Sc4Pt2AgZn (space group R-3m), (11-20) surface, 7.0 Å film by r²SCAN -> γ$_{surf}$ 1.28 J m-2
Ag9Cu (space group P4/m), (101) surface, 10.1 Å film by rev-vdW-DF2 (remark: doubtful: it includes the strain energy of another functional's geometry) -> γ$_{surf}$ 1.23 J m-2
Ba2AuN (space group R-3m, No. 166), (11-20) surface plane, 18.0 Å thick film by r2SCAN+D4 -> γ$_{surf}$ 0.56 J m-2
(0 0 1) intermetallic AgSn$_2$Bi surface (space group Cmcm, #63), 17.1 Å film by HSE (remark: doubtful: it includes the strain energy of another functional's geometry) -> γ$_{surf}$ 0.52 J m-2